Computed values

CaNi4S2O6 [P-3m1]; PBEsol+DMFT; largest lasting moment of a d shell in the paramagnet: 0.606 μB; largest instantaneous moment of a d shell: 1.281 μB; mass enhancement of the quasiparticles: 2.256
rhombohedral InO<sub>2</sub>V [R-3m, No. 166], +3% shear, axes [0001] and [1-100]; PBEsol+DMFT; largest lasting moment of a d shell in the paramagnet: 1.902 μB; largest instantaneous moment of a d shell: 2.137 μB
orthorhombic LaNi<sub>4</sub>Pd [Cmmm, No. 65]; PBEsol+DMFT; largest lasting moment of a d shell in the paramagnet: 0.259 μB; largest instantaneous moment of a d shell: 1.035 μB; mass enhancement of the quasiparticles: 2.004
V3Mo2Ru [P4/mmm]; PBEsol+DMFT; largest lasting moment of a d shell in the paramagnet: 0.128 μB; largest instantaneous moment of a d shell: 1.829 μB; mass enhancement of the quasiparticles: 1.175
trigonal C<sub>3</sub>Ge<sub>2</sub>Mo [P3m1, No. 156]; PBEsol+DMFT; largest lasting moment of a d shell in the paramagnet: 0.164 μB; largest instantaneous moment of a d shell: 1.762 μB; mass enhancement of the quasiparticles: 1.160
alpha-PtTi; PBEsol+DMFT; largest lasting moment of a d shell in the paramagnet: 0.232 μB; largest instantaneous moment of a d shell: 1.615 μB; mass enhancement of the quasiparticles: 1.209
orthorhombic CuHfRhSi<sub>2</sub> [F222, No. 22]; PBEsol+DMFT; largest lasting moment of a d shell in the paramagnet: 0.040 μB; largest instantaneous moment of a d shell: 1.126 μB; mass enhancement of the quasiparticles: 1.025
tetragonal CaPRh [I4<sub>1</sub>md, No. 109]; PBEsol+DMFT; largest lasting moment of a d shell in the paramagnet: 0.051 μB; largest instantaneous moment of a d shell: 1.104 μB; mass enhancement of the quasiparticles: 1.071
tetragonal NbPtTa<sub>2</sub> [P4/mmm, No. 123]; PBEsol+DMFT; largest lasting moment of a d shell in the paramagnet: 0.081 μB; largest instantaneous moment of a d shell: 1.695 μB; mass enhancement of the quasiparticles: 1.022
orthorhombic Pt<sub>5</sub>V<sub>3</sub> [Amm2, No. 38]; PBEsol+DMFT; largest lasting moment of a d shell in the paramagnet: 0.673 μB; largest instantaneous moment of a d shell: 2.020 μB; mass enhancement of the quasiparticles: 1.440
orthorhombic C<sub>3</sub>TaTiW [Imm2, No. 44]; PBEsol+DMFT; largest lasting moment of a d shell in the paramagnet: 0.085 μB; largest instantaneous moment of a d shell: 1.508 μB; mass enhancement of the quasiparticles: 1.028
hexagonal MnPd<sub>5</sub> [P-62m, No. 189], +4.5% shear, axes [1-100] and [11-20]; PBEsol+DMFT (remark: not the ground state); largest lasting moment of a d shell in the paramagnet: 4.139 μB; largest instantaneous moment of a d shell: 4.212 μB
NbRh2Al3 [P4/mmm]; PBEsol+DMFT; largest lasting moment of a d shell in the paramagnet: 0.089 μB; largest instantaneous moment of a d shell: 1.711 μB; mass enhancement of the quasiparticles: 1.088
CoTiNi2N [P4/mmm]; PBEsol+DMFT; largest lasting moment of a d shell in the paramagnet: 0.442 μB; largest instantaneous moment of a d shell: 1.632 μB; mass enhancement of the quasiparticles: 1.550
hexagonal CuNiSb<sub>2</sub>Sr<sub>2</sub> [P-6m2, No. 187], ε<sub>biax</sub> = +2.4% in the (0001) plane; PBEsol+DMFT; largest lasting moment of a d shell in the paramagnet: 0.502 μB; largest instantaneous moment of a d shell: 0.970 μB; mass enhancement of the quasiparticles: 2.506
alpha-titanium, -1% axial strain in the [0001] direction; PBEsol+DMFT; largest lasting moment of a d shell in the paramagnet: 0.117 μB; largest instantaneous moment of a d shell: 1.676 μB; mass enhancement of the quasiparticles: 1.200
hexagonal MoRu<sub>6</sub>W [P-6m2, No. 187]; PBEsol+DMFT; largest lasting moment of a d shell in the paramagnet: 0.123 μB; largest instantaneous moment of a d shell: 1.776 μB; mass enhancement of the quasiparticles: 1.160
orthorhombic Au<sub>5</sub>Cr [Cmmm, No. 65], -2.25% equibiaxial strain in (001), other strain components zero; PBEsol+DMFT; largest lasting moment of a d shell in the paramagnet: 4.405 μB; largest instantaneous moment of a d shell: 4.478 μB
Cu2MoBr6 [R-3], +1.2% biaxial strain in the (0001) plane; PBEsol+DMFT; largest lasting moment of a d shell in the paramagnet: 2.157 μB; largest instantaneous moment of a d shell: 2.620 μB
cubic cobalt aluminide [P2<sub>1</sub>3, No. 198]; PBEsol+DMFT; largest lasting moment of a d shell in the paramagnet: 0.224 μB; largest instantaneous moment of a d shell: 1.350 μB
hexagonal Al<sub>3</sub>Ge<sub>2</sub>RhZr<sub>3</sub> [P-62m, No. 189]; PBEsol+DMFT; largest lasting moment of a d shell in the paramagnet: 0.054 μB; largest instantaneous moment of a d shell: 1.141 μB; mass enhancement of the quasiparticles: 1.008
TiWS2Te2 [P-6m2]; PBEsol+DMFT; largest lasting moment of a d shell in the paramagnet: 0.167 μB; largest instantaneous moment of a d shell: 1.450 μB; mass enhancement of the quasiparticles: 1.100
Ir2NiAg2 [R-3m]; PBEsol+DMFT; largest lasting moment of a d shell in the paramagnet: 0.450 μB; largest instantaneous moment of a d shell: 1.025 μB; mass enhancement of the quasiparticles: 1.673
ZrRuIrAl [F-43m]; PBEsol+DMFT; largest lasting moment of a d shell in the paramagnet: 0.000 μB; largest instantaneous moment of a d shell: 1.415 μB